DFT results

NbPt2Si3 (Pmc21)
functional: r²SCAN+SOC
electronic DOS in a window of about ±0.4 eV centered on the Fermi energy: 0.294 states/eV per atom

FeCo3PtNi3 (P4mm)
functional: DFT-PBE
electronic DOS in a window of about ±0.4 eV centered on the Fermi energy: 1.069 states/eV per atom
spin polarization P close to the Fermi level: -63.07 %
largest single-site spin moment (m_max): 2.816 Bohr magnetons

Hf5C3N2 (C2/m)
functional: DFT-PBEsol
electronic DOS in a window of about ±0.4 eV centered on the Fermi energy: 0.229 states/eV per atom

LiNiZn2 (Fm-3m)
functional: DFT-PBE
electronic DOS in a window of about ±0.4 eV centered on the Fermi energy: 0.375 states/eV per atom

Co2Ag (P-3m1), Au substituting for Co, dopant: Au, 12.5%
functional: AM05
electronic DOS in a window of about ±0.4 eV centered on the Fermi energy: 0.988 states/eV per atom
spin polarization P close to the Fermi level: -65.49 %
cell spin magnetic moment: 11.88 Bohr magnetons
largest single-site spin moment (m_max): 1.727 Bohr magnetons

ZnSiCS (R3m), N substituting for C, 1 in every 7 substituted
functional: DFT-PBE
electronic DOS in a window of about ±0.4 eV centered on the Fermi energy: 0.189 states/eV per atom

SnGeSe4 (P-3m1)
functional: vdW-DF
remark: doubtful
electronic DOS in a window of about ±0.4 eV centered on the Fermi energy: 0.201 states/eV per atom

CoNiCd2Sb8 (P-1)
functional: TPSS
electronic DOS in a window of about ±0.4 eV centered on the Fermi energy: 0.606 states/eV per atom

NbSi3C4 (P3m1), B substituting for C (site 2 of 4), 1 in every 16 substituted
functional: DFT-r2SCAN
electronic DOS in a window of about ±0.4 eV centered on the Fermi energy: 0.265 states/eV per atom

PdNiGeSi (Pm), Pb substituting for Ge (next to 2 Ge, 2 Ni and 4 Pd), 1 in every 8 substituted
functional: DFT-PBEsol
electronic DOS in a window of about ±0.4 eV centered on the Fermi energy: 0.301 states/eV per atom

Si2CGe (P3m1), Bi substituting for Ge, 1 in every 9 substituted
functional: DFT-r2SCAN
electronic DOS in a window of about ±0.4 eV centered on the Fermi energy: 0.208 states/eV per atom

ZrNiGeSi (Pm), Sb substituting for Si (4-fold site), 25% Sb
functional: DFT-PBE
electronic DOS in a window of about ±0.4 eV centered on the Fermi energy: 0.544 states/eV per atom

palladosilicide (palladium silicide), Bi substituting for Si (site 2 of 2), dopant: Bi, 16.7%
functional: DFT-PBE
electronic DOS in a window of about ±0.4 eV centered on the Fermi energy: 0.178 states/eV per atom

HfZrN2 (P2/m)
functional: DFT (LDA)
electronic DOS in a window of about ±0.4 eV centered on the Fermi energy: 0.296 states/eV per atom

HfTiSi2 (R-3m)
functional: DFT-PBEsol
electronic DOS in a window of about ±0.4 eV centered on the Fermi energy: 0.271 states/eV per atom

W2MoReS8 (Pmm2)
functional: PBE+D3(BJ)
electronic DOS in a window of about ±0.4 eV centered on the Fermi energy: 0.231 states/eV per atom